MoN2 (P63/mmc) by r2SCAN+rVV10 -> formation energy -0.50 eV per atom
hcp Au (P63/mmc) by r2SCAN+rVV10 -> formation energy 0.00 eV per atom
Ba2Te3Se3 (Cm) by DFT (r2SCAN) -> formation energy -1.20 eV per atom
Li₃Hf₉N₁₁ (P2/m) by DFT (r2SCAN) -> formation energy -1.76 eV per atom
MnInPO₄ (Pna2₁) by r2SCAN+U -> formation energy -2.12 eV per atom
Ba16Ag15SiSb15Te (Amm2) by HSEsol -> formation energy -0.89 eV per atom
Sc₂Hf₃Co₃Cu₂Sn₂Sb₃ (Imm2) by r2SCANh -> formation energy -0.62 eV per atom
AgInW₂O₈ (P2/c) by hybrid DFT (HSE06) -> formation energy -1.79 eV per atom